Calculations on InAlCTe (R3m) with PBEsol yield a volume of 22.0 Å³ per atom.
With PET-OMAD-S (machine-learned potential), we obtain for a substitutional Cd dopant in fcc indium (1 in 27) a substitution energy of 0.06 eV.
Calculations on PrHg$_{2}$ (P6/mmm) with PBE (remark: not the ground state) yield a net magnetic moment of 0.90 μB per atom.
With r2SCAN+rVV10, we obtain for a neutral vacant In site in a sheet of ordered In$_{0.5}$Ga$_{0.5}$Se$_{0.5}$Te$_{0.5}$ (36-atom cell) a theoretical widest gap near the Fermi level of 0.512 eV and a theoretical gap between filled and empty levels of 0.000 eV.